Formula  Space group  Method  Computed HOMO-LUMO energy gap ΔEHL [eV]
MoO₅V  #85  r2SCAN+D3(BJ)  0.691